First-principles data

- Ti6PtAs2 [P-62m]: r2SCAN meta-GGA hyperbolic window width 0.00 eV, absorptive part ε$_2$ of the interband dielectric function averaged from 800 to 2500 nm 41
- CsNaPtCl6 [P312]: r²SCAN+rVV10 m$_e$* in the ab plane 8.2 m_e, electron mass parallel to the c-axis 7.0 m_e
- Hf$_3$Pd$_2$CuAl$_3$ [No. 189]: r2SCAN meta-GGA g(E$_F$) 0.40 per eV per atom
- K$_3$PrTb$_2$O$_6$ [No. 12]: r2SCAN meta-GGA valence-band separation E$_{v1}$ − E$_{v2}$ 0.00 eV
- ordered Ta$_2$Ge$_{0.5}$Si$_{0.5}$ [No. 124]: r2SCAN meta-GGA calculated band gap in the presence of spin-orbit coupling 0.00 eV
- Ag$_5$ZnIn [No. 123]: r2SCAN meta-GGA number of electrons in occupied 4d states per Ag atom 9.8, centre of gravity of the occupied Ag 4d states with respect to the Fermi energy -5.02 eV, number of electrons in occupied 3d states per Zn atom 10, centre of gravity of the occupied Zn 3d states with respect to the Fermi energy -7.71 eV, number of electrons in occupied 5s states per In atom 1.5, centre of gravity of the occupied In 5s states with respect to the Fermi energy -5.82 eV
- PbPuO4 [Pbcm]: HSE06 hybrid DFT calculated band gap 1.89 eV
- Ca$_2$AgGaN [No. 11]: r2SCAN meta-GGA absorption cross section per unit volume of a small sphere in water from 400 to 700 nm 32 μm²/μm³, absorption cross section per unit volume of a small sphere in water from 700 to 1350 nm 6.9 μm²/μm³